{"compound": "tetragonal TiSiO4", "space_group": "P-421m, No. 113", "method": "DFT-PBE", "D_calc [g/cc]": 4.161, "mean NN distance [Å]": 1.814, "lattice parameter along the a axis [Å]": 4.416, "c lattice constant [Å]": 5.727, "⟨d⟩ from the Ti site to its 6 NNs [Å]": 1.959}
{"compound": "hexagonal MoTaN2", "space_group": "P-6m2, No. 187", "method": "DFT (LDA)", "D_calc [g/cc]": 12.61, "mean NN distance [Å]": 2.162, "lattice parameter along the a axis [Å]": 2.919, "c lattice constant [Å]": 5.440, "⟨d⟩ from the Mo site to its 6 NNs [Å]": 2.158}
{"compound": "hexagonal ordered Zr0.5Ti0.5Si", "space_group": "P-6m2, No. 187", "method": "DFT-PBE", "D_calc [g/cc]": 4.511, "mean NN distance [Å]": 2.554, "lattice parameter along the a axis [Å]": 3.934, "c lattice constant [Å]": 5.364, "average distance from the Si site to the atoms in its nearest-neighbour shell [Å]": 2.468}
{"compound": "hexagonal Zr3WN4", "space_group": "P-6m2, No. 187", "method": "DFT-r2SCAN", "D_calc [g/cc]": 9.250, "mean NN distance [Å]": 2.217, "lattice parameter along the a axis [Å]": 3.077, "c lattice constant [Å]": 11.24, "⟨d⟩ from the W site to its 6 NNs [Å]": 2.174}
{"compound": "hexagonal CdTe", "system": "relaxed from Cmc2_1", "observed": "density = 5.9 g/cm³ (wurtzite, 300 K), a = 4.57, c = 7.47 Å (wurtzite, 298 K)", "method": "DFT-PBE", "D_calc [g/cc]": 5.494, "mean NN distance [Å]": 2.865, "lattice parameter along the a axis [Å]": 4.675, "c lattice constant [Å]": 7.665, "smallest separation between any cadmium atom and another atom [Å]": 2.865}
{"compound": "orthorhombic HfNb3S8", "space_group": "Cmmm, No. 65", "method": "DFT-PBEsol", "D_calc [g/cc]": 4.860, "mean NN distance [Å]": 2.414, "lattice parameter along the a axis [Å]": 8.491, "unit-cell parameter b [Å]": 8.513, "c lattice constant [Å]": 6.746, "⟨d⟩ from the S site to its 3 NNs [Å]": 2.453}
{"compound": "tetragonal Zr5SiN8", "space_group": "I-4, No. 82", "method": "DFT-PBEsol", "D_calc [g/cc]": 5.481, "mean NN distance [Å]": 1.934, "lattice parameter along the a axis [Å]": 7.378, "c lattice constant [Å]": 6.637, "⟨d⟩ from the Zr site to its 4 NNs [Å]": 2.110}
{"compound": "InAgO", "space_group": "Cmme", "method": "DFT-PBE", "D_calc [g/cc]": 6.429, "mean NN distance [Å]": 2.168, "lattice parameter along the a axis [Å]": 6.447, "unit-cell parameter b [Å]": 8.482, "⟨d⟩ from the Ag site to its 2 NNs [Å]": 2.097}